Computed values

the reaction Al(CH3)ClI* → Al(CH3)Cl* + I* on Al-terminated θ-CuAl2(001) / harmonic transition-state theory on rev-vdW-DF2 (remark: this method missed its lab check on barriers) / log10 of the rate constant of the forward reaction in s⁻¹ at 200 °C: 10.9 / log10 of the rate constant of the forward reaction in s⁻¹ at 300 °C: 11.2 / log10 of the rate constant of the forward reaction in s⁻¹ at 400 °C: 11.5 / log10 of the reverse rate constant in s⁻¹ at 300 °C, per site at unit coverages: 11.5 / log10 of the reactive uptake coefficient per gas-surface collision at T = 300 °C: 0.0
step in which adsorbed WF<sub>6</sub> and adsorbed SiH<sub>3</sub> react to give adsorbed WF<sub>5</sub> and adsorbed SiH<sub>3</sub>F on Si-terminated tetragonal WSi<sub>2</sub>(112) / harmonic transition-state theory on optB88-vdW//rev-vdW-DF2 (remark: the same calculation in rev-vdW-DF2 missed its lab check on barriers; only an estimate, as no saddle converged) / log10 of the forward reaction rate per site in s⁻¹ at unit coverages and 200 °C: 4.6 / log10 of the forward reaction rate per site in s⁻¹ at unit coverages and 300 °C: 5.8 / log10 of the forward reaction rate per site in s⁻¹ at unit coverages and 400 °C: 6.6 / log10 of the reverse rate constant in s⁻¹ at 300 °C, per site at unit coverages: 5.9
Br atom transfer from adsorbed SiBrCl<sub>2</sub> to the Si-terminated Mo<sub>3</sub>Si(110) surface, leaving SiCl<sub>2</sub>* / harmonic transition-state theory on r2SCAN+rVV10//rev-vdW-DF2 (remark: the same calculation in rev-vdW-DF2 missed its lab check on barriers) / log10 of the rate constant of the forward reaction in s⁻¹ at 200 °C: 10.2 / log10 of the rate constant of the forward reaction in s⁻¹ at 300 °C: 10.6 / log10 of the rate constant of the forward reaction in s⁻¹ at 400 °C: 11.0 / log10 of the reverse rate constant in s⁻¹ at 300 °C, per site at unit coverages: 10.7
surface reaction AlClF_ads → AlF_ads + Cl_ads on CoAl(110), Al/Co termination / harmonic transition-state theory on RPBE//rev-vdW-DF2 / log10 of the rate constant of the forward reaction in s⁻¹ at 200 °C: 9.8 / log10 of the rate constant of the forward reaction in s⁻¹ at 300 °C: 10.3 / log10 of the rate constant of the forward reaction in s⁻¹ at 400 °C: 10.6 / log10 of the reverse rate constant in s⁻¹ at 300 °C, per site at unit coverages: 9.1
the reaction Al(N(CH3)2)2* + TiCpCl3* → Al(N(CH3)2)2Cl* + TiCpCl2* on Al-terminated γ-TiAl(110) / harmonic transition-state theory on optB88-vdW//rev-vdW-DF2 (remark: the same calculation in rev-vdW-DF2 missed its lab check on barriers; close to its periodic image, so may depend on the cell's size; a lower minimum lies just before the saddle) / log10 of the forward reaction rate per site in s⁻¹ at unit coverages and 200 °C: 13.0 / log10 of the forward reaction rate per site in s⁻¹ at unit coverages and 300 °C: 13.1 / log10 of the forward reaction rate per site in s⁻¹ at unit coverages and 400 °C: 13.1
the reaction cyclo[CH(SiH2)CHCHCHCH]* → cyclo[CH(SiH)CHCHCHCH]* + H* on Si-terminated ZrSi2(021) (axes c < a < b) / harmonic transition-state theory on optB88-vdW//rev-vdW-DF2 (remark: the same calculation in rev-vdW-DF2 missed its lab check on barriers) / log10 of the rate constant of the forward reaction in s⁻¹ at 200 °C: 7.8 / log10 of the rate constant of the forward reaction in s⁻¹ at 300 °C: 8.7 / log10 of the rate constant of the forward reaction in s⁻¹ at 400 °C: 9.4 / log10 of the reverse rate constant in s⁻¹ at 300 °C, per site at unit coverages: 6.9
Ni(CO)<sub>4</sub>(ads) → Ni(CO)<sub>3</sub>(ads) + CO(ads) on mixed-terminated (Ni/Si) NiSi(111) / harmonic transition-state theory on rev-vdW-DF2 (remark: this method missed its lab check on barriers) / log10 of the rate constant of the forward reaction in s⁻¹ at 200 °C: 10.7 / log10 of the rate constant of the forward reaction in s⁻¹ at 300 °C: 11.1 / log10 of the rate constant of the forward reaction in s⁻¹ at 400 °C: 11.4 / log10 of the reverse rate constant in s⁻¹ at 300 °C, per site at unit coverages: 4.3 / log10 of the reactive uptake coefficient per gas-surface collision at T = 300 °C: 0.0
surface decomposition of SiBr<sub>3</sub>N(CH<sub>3</sub>)<sub>2</sub>* to SiBr<sub>2</sub>N(CH<sub>3</sub>)<sub>2</sub>* + Br* on the Si termination of TiSi<sub>2</sub>(111) in the C54 phase / harmonic transition-state theory on rev-vdW-DF2 (remark: this method missed its lab check on barriers) / log10 of the rate constant of the forward reaction in s⁻¹ at 200 °C: 7.5 / log10 of the rate constant of the forward reaction in s⁻¹ at 300 °C: 8.4 / log10 of the rate constant of the forward reaction in s⁻¹ at 400 °C: 9.1 / log10 of the reverse rate constant in s⁻¹ at 300 °C, per site at unit coverages: -1.1 / log10 of the reactive uptake coefficient per gas-surface collision at T = 300 °C: -4.0
reaction TaCpN* → TaN* + (Cp)* on N-terminated ε-TaN(10-11) / harmonic transition-state theory on rev-vdW-DF2 (remark: this method missed its lab check on barriers) / log10 of the rate constant of the forward reaction in s⁻¹ at 200 °C: -13.6 / log10 of the rate constant of the forward reaction in s⁻¹ at 300 °C: -9.2 / log10 of the rate constant of the forward reaction in s⁻¹ at 400 °C: -6.1 / log10 of the reverse rate constant in s⁻¹ at 300 °C, per site at unit coverages: -2.3
the reaction W(CH)* → W* + CH* on W(110) / harmonic transition-state theory on r2SCAN+rVV10//rev-vdW-DF2 (remark: the same calculation in rev-vdW-DF2 missed its lab check on barriers) / log10 of the rate constant of the forward reaction in s⁻¹ at 200 °C: 11.5 / log10 of the rate constant of the forward reaction in s⁻¹ at 300 °C: 11.7 / log10 of the rate constant of the forward reaction in s⁻¹ at 400 °C: 11.8 / log10 of the reverse rate constant in s⁻¹ at 300 °C, per site at unit coverages: 7.8
SiHF<sub>3</sub>* → SiHF<sub>2</sub>* + F* on Rh(111) / harmonic transition-state theory on rev-vdW-DF2 (remark: this method missed its lab check on barriers; it probably has a faster way to split; DFT didn't follow the whole path) / log10 of the rate constant of the forward reaction in s⁻¹ at 200 °C: 3.0 / log10 of the rate constant of the forward reaction in s⁻¹ at 300 °C: 4.6 / log10 of the rate constant of the forward reaction in s⁻¹ at 400 °C: 5.7 / log10 of the reverse rate constant in s⁻¹ at 300 °C, per site at unit coverages: 10.7 / log10 of the reactive uptake coefficient per gas-surface collision at T = 300 °C: -8.9
the reaction CHCHCHCCHO* → CHCHCHCCO* + H* on Cu(111) / harmonic transition-state theory on RPBE//rev-vdW-DF2 / log10 of the rate constant of the forward reaction in s⁻¹ at 200 °C: 5.7 / log10 of the rate constant of the forward reaction in s⁻¹ at 300 °C: 7.2 / log10 of the rate constant of the forward reaction in s⁻¹ at 400 °C: 8.2 / log10 of the reverse rate constant in s⁻¹ at 300 °C, per site at unit coverages: 9.7
decomposition SiHF* → SiH* + F* over Si-terminated IrSi(011), indexed with b < a < c / harmonic transition-state theory on optB88-vdW//rev-vdW-DF2 (remark: the same calculation in rev-vdW-DF2 missed its lab check on barriers) / log10 of the rate constant of the forward reaction in s⁻¹ at 200 °C: 8.6 / log10 of the rate constant of the forward reaction in s⁻¹ at 300 °C: 9.3 / log10 of the rate constant of the forward reaction in s⁻¹ at 400 °C: 9.7 / log10 of the reverse rate constant in s⁻¹ at 300 °C, per site at unit coverages: 9.6
*MoO(OH) + *H → *MoO + *H<sub>2</sub>O on Mo(111) / harmonic transition-state theory on r2SCAN+rVV10//rev-vdW-DF2 (remark: the same calculation in rev-vdW-DF2 missed its lab check on barriers; the saddle is only one stage's, and another may be higher; DFT didn't follow the whole path) / log10 of the forward reaction rate per site in s⁻¹ at unit coverages and 200 °C: -9.0 / log10 of the forward reaction rate per site in s⁻¹ at unit coverages and 300 °C: -5.1 / log10 of the forward reaction rate per site in s⁻¹ at unit coverages and 400 °C: -2.4 / log10 of the reverse rate constant in s⁻¹ at 300 °C, per site at unit coverages: 8.7
splitting of CF<sub>3</sub>C(O)O* into co-products CF<sub>3</sub>* and CO<sub>2</sub>* on the (211) face of iridium / harmonic transition-state theory on r2SCAN+rVV10//rev-vdW-DF2 (remark: the same calculation in rev-vdW-DF2 missed its lab check on barriers) / log10 of the rate constant of the forward reaction in s⁻¹ at 200 °C: -9.1 / log10 of the rate constant of the forward reaction in s⁻¹ at 300 °C: -5.2 / log10 of the rate constant of the forward reaction in s⁻¹ at 400 °C: -2.4 / log10 of the reverse rate constant in s⁻¹ at 300 °C, per site at unit coverages: -7.5
elementary step Si<sub>3</sub>H<sub>8</sub>* + Br* → SiH<sub>3</sub>SiH<sub>2</sub>SiH<sub>2</sub>* + HBr* on TiSi(210) with Si termination (b < c < a setting) / harmonic transition-state theory on rev-vdW-DF2 (remark: this method missed its lab check on barriers; an adsorbate has partly split; a lower path, on which other bonds change too, may exist) / log10 of the forward reaction rate per site in s⁻¹ at unit coverages and 200 °C: -2.1 / log10 of the forward reaction rate per site in s⁻¹ at unit coverages and 300 °C: 0.6 / log10 of the forward reaction rate per site in s⁻¹ at unit coverages and 400 °C: 2.5 / log10 of the reverse rate constant in s⁻¹ at 300 °C, per site at unit coverages: 8.4
reaction Ru(dmbd)(CO)3* → Ru(dmbd)(CO)2* + CO* on Ru(0001) precovered with 7.5 O per nm², 1.59 nm² cell, dmbd: 2,3-dimethylbutadiene / harmonic transition-state theory on RPBE//rev-vdW-DF2 (remark: an adsorbed state may be short-lived; may be too fast, as any rise to the separated fragments isn't counted; the reactant is unbound in this method, so this means little) / log10 of the rate constant of the forward reaction in s⁻¹ at 200 °C: 12.4 / log10 of the rate constant of the forward reaction in s⁻¹ at 300 °C: 12.7 / log10 of the rate constant of the forward reaction in s⁻¹ at 400 °C: 12.8
the reaction CH3NC(CH3)N* → CH3CNCH3* + N* on Ru/Si-terminated CsCl-type RuSi(110) / harmonic transition-state theory on RPBE//rev-vdW-DF2 / log10 of the rate constant of the forward reaction in s⁻¹ at 200 °C: 6.6 / log10 of the rate constant of the forward reaction in s⁻¹ at 300 °C: 7.5 / log10 of the rate constant of the forward reaction in s⁻¹ at 400 °C: 8.2 / log10 of the reverse rate constant in s⁻¹ at 300 °C, per site at unit coverages: 8.8
the reaction CH3CH(CH3)NC(CH3)NC(CH3)CH3* → CH3CH(CH3)NC(CH3)NC(CH2)CH3* + H* on Co/Si-terminated CoSi(100) / harmonic transition-state theory on r2SCAN+rVV10//rev-vdW-DF2 (remark: the same calculation in rev-vdW-DF2 missed its lab check on barriers; the slab's lower magnetic state isn't used) / log10 of the rate constant of the forward reaction in s⁻¹ at 200 °C: 11.2 / log10 of the rate constant of the forward reaction in s⁻¹ at 300 °C: 11.6 / log10 of the rate constant of the forward reaction in s⁻¹ at 400 °C: 11.9 / log10 of the reverse rate constant in s⁻¹ at 300 °C, per site at unit coverages: 7.3 / log10 of the reactive uptake coefficient per gas-surface collision at T = 300 °C: 0.0
F atom transfer from adsorbed SiH<sub>2</sub>F<sub>2</sub> to the Si-terminated CoSi<sub>2</sub>(111) surface, leaving SiH<sub>2</sub>F* / harmonic transition-state theory on optB88-vdW//rev-vdW-DF2 (remark: the same calculation in rev-vdW-DF2 missed its lab check on barriers) / log10 of the rate constant of the forward reaction in s⁻¹ at 200 °C: 1.9 / log10 of the rate constant of the forward reaction in s⁻¹ at 300 °C: 3.6 / log10 of the rate constant of the forward reaction in s⁻¹ at 400 °C: 4.8 / log10 of the reverse rate constant in s⁻¹ at 300 °C, per site at unit coverages: 1.9 / log10 of the reactive uptake coefficient per gas-surface collision at T = 300 °C: -9.3
surface reaction AlH(CH<sub>3</sub>)<sub>2</sub>Br_ads → AlH(CH<sub>3</sub>)<sub>2</sub>_ads + Br_ads on Al<sub>3</sub>Sc(111), Al/Sc termination / harmonic transition-state theory on optB88-vdW//rev-vdW-DF2 (remark: the same calculation in rev-vdW-DF2 missed its lab check on barriers; no saddle, as the path falls straight to the products) / log10 of the rate constant of the forward reaction in s⁻¹ at 200 °C: 11.1 / log10 of the rate constant of the forward reaction in s⁻¹ at 300 °C: 11.2 / log10 of the rate constant of the forward reaction in s⁻¹ at 400 °C: 11.3 / log10 of the reverse rate constant in s⁻¹ at 300 °C, per site at unit coverages: 10.1
the reaction SiIN(CH3)2* → SiN(CH3)2* + I* on Si-terminated TaSi2(10-12) / harmonic transition-state theory on optB88-vdW//rev-vdW-DF2 (remark: the same calculation in rev-vdW-DF2 missed its lab check on barriers) / log10 of the rate constant of the forward reaction in s⁻¹ at 200 °C: 8.1 / log10 of the rate constant of the forward reaction in s⁻¹ at 300 °C: 9.0 / log10 of the rate constant of the forward reaction in s⁻¹ at 400 °C: 9.6
H atom transfer from adsorbed CH<sub>3</sub>CH<sub>2</sub>CH to the Al-terminated Al<sub>3</sub>Ta(110) surface, leaving CH<sub>3</sub>CH<sub>2</sub>C* / harmonic transition-state theory on RPBE//rev-vdW-DF2 / log10 of the rate constant of the forward reaction in s⁻¹ at 200 °C: 3.2 / log10 of the rate constant of the forward reaction in s⁻¹ at 300 °C: 4.9 / log10 of the rate constant of the forward reaction in s⁻¹ at 400 °C: 6.2 / log10 of the reverse rate constant in s⁻¹ at 300 °C, per site at unit coverages: 10.4
C<sub>2</sub>H<sub>5</sub>(ads) → CH<sub>3</sub>(ads) + CH<sub>2</sub>(ads) on mixed-terminated (Hf/N) HfN(100) / harmonic transition-state theory on optB88-vdW//rev-vdW-DF2 (remark: the same calculation in rev-vdW-DF2 missed its lab check on barriers; the program warned about an electronic state) / log10 of the rate constant of the forward reaction in s⁻¹ at 200 °C: -5.4 / log10 of the rate constant of the forward reaction in s⁻¹ at 300 °C: -2.1 / log10 of the rate constant of the forward reaction in s⁻¹ at 400 °C: 0.1 / log10 of the reverse rate constant in s⁻¹ at 300 °C, per site at unit coverages: -1.3
dissociation of adsorbed Al(CH<sub>3</sub>CH(CH<sub>2</sub>)CH<sub>3</sub>)Cl<sub>2</sub> into adsorbed Al(CH<sub>3</sub>CH(CH<sub>2</sub>)CH<sub>3</sub>)Cl and Cl on Al/Ir-terminated IrAl(110) / harmonic transition-state theory on optB88-vdW//rev-vdW-DF2 (remark: the same calculation in rev-vdW-DF2 missed its lab check on barriers; the saddle has no imaginary mode on a rigid slab) / log10 of the rate constant of the forward reaction in s⁻¹ at 200 °C: 8.8 / log10 of the rate constant of the forward reaction in s⁻¹ at 300 °C: 9.5 / log10 of the rate constant of the forward reaction in s⁻¹ at 400 °C: 10.0 / log10 of the reverse rate constant in s⁻¹ at 300 °C, per site at unit coverages: 10.2 / log10 of the reactive uptake coefficient per gas-surface collision at T = 300 °C: 0.0
elementary step *Al(CH<sub>3</sub>) + *H → *Al + *CH<sub>4</sub> over Ni(111) / harmonic transition-state theory on RPBE//rev-vdW-DF2 / log10 of the forward reaction rate per site in s⁻¹ at unit coverages and 200 °C: -8.3 / log10 of the forward reaction rate per site in s⁻¹ at unit coverages and 300 °C: -4.6 / log10 of the forward reaction rate per site in s⁻¹ at unit coverages and 400 °C: -2.0 / log10 of the reverse rate constant in s⁻¹ at 300 °C, per site at unit coverages: 0.2
the reaction Rh(CH2CHCH)(CO)2* → Rh(CO)2* + CH2CHCH* on Al/Rh-terminated RhAl(110) / harmonic transition-state theory on RPBE//rev-vdW-DF2 (remark: the saddle has no imaginary mode on a rigid slab) / log10 of the rate constant of the forward reaction in s⁻¹ at 200 °C: 6.4 / log10 of the rate constant of the forward reaction in s⁻¹ at 300 °C: 7.5 / log10 of the rate constant of the forward reaction in s⁻¹ at 400 °C: 8.3 / log10 of the reverse rate constant in s⁻¹ at 300 °C, per site at unit coverages: 9.3
H atom transfer from adsorbed CH<sub>2</sub>OH to the Al-terminated Al<sub>3</sub>Ti(110) surface, leaving HCHO* / harmonic transition-state theory on rev-vdW-DF2 (remark: this method missed its lab check on barriers) / log10 of the rate constant of the forward reaction in s⁻¹ at 200 °C: 7.8 / log10 of the rate constant of the forward reaction in s⁻¹ at 300 °C: 8.7 / log10 of the rate constant of the forward reaction in s⁻¹ at 400 °C: 9.2 / log10 of the reverse rate constant in s⁻¹ at 300 °C, per site at unit coverages: 4.9
H atom transfer from adsorbed Si<sub>3</sub>H<sub>8</sub> to the Si-terminated NiSi<sub>2</sub>(111) surface, leaving SiH<sub>3</sub>SiH<sub>2</sub>SiH<sub>2</sub>* / harmonic transition-state theory on r2SCAN+rVV10//rev-vdW-DF2 (remark: the same calculation in rev-vdW-DF2 missed its lab check on barriers) / log10 of the rate constant of the forward reaction in s⁻¹ at 200 °C: 5.2 / log10 of the rate constant of the forward reaction in s⁻¹ at 300 °C: 6.4 / log10 of the rate constant of the forward reaction in s⁻¹ at 400 °C: 7.3 / log10 of the reverse rate constant in s⁻¹ at 300 °C, per site at unit coverages: -1.2 / log10 of the reactive uptake coefficient per gas-surface collision at T = 300 °C: -6.0
transfer of SiI<sub>2</sub> from adsorbed cyclo[CH(SiI<sub>2</sub>)CHCHCHCH] to the Si-terminated (112) face of tetragonal MoSi<sub>2</sub> to leave adsorbed Cp / harmonic transition-state theory on rev-vdW-DF2 (remark: this method missed its lab check on barriers; the surface itself rearranges) / log10 of the rate constant of the forward reaction in s⁻¹ at 200 °C: 2.2 / log10 of the rate constant of the forward reaction in s⁻¹ at 300 °C: 4.3 / log10 of the rate constant of the forward reaction in s⁻¹ at 400 °C: 5.8
bond scission in Mo(HCl)N* to give MoN* and HCl* on a β-Mo<sub>2</sub>N(001) slab terminated by Mo and N atoms / harmonic transition-state theory on optB88-vdW//rev-vdW-DF2 (remark: the same calculation in rev-vdW-DF2 missed its lab check on barriers) / log10 of the rate constant of the forward reaction in s⁻¹ at 200 °C: 9.3 / log10 of the rate constant of the forward reaction in s⁻¹ at 300 °C: 9.9 / log10 of the rate constant of the forward reaction in s⁻¹ at 400 °C: 10.3 / log10 of the reverse rate constant in s⁻¹ at 300 °C, per site at unit coverages: 11.3
splitting of chemisorbed RuCl3 into adsorbed RuCl2 and a chlorine adatom on Al-terminated RuAl(100) / harmonic transition-state theory on r2SCAN+rVV10//rev-vdW-DF2 (remark: the same calculation in rev-vdW-DF2 missed its lab check on barriers; a bond is so stretched that an adsorbate may be little more than its pieces) / log10 of the rate constant of the forward reaction in s⁻¹ at 200 °C: 11.8 / log10 of the rate constant of the forward reaction in s⁻¹ at 300 °C: 11.9 / log10 of the rate constant of the forward reaction in s⁻¹ at 400 °C: 12.0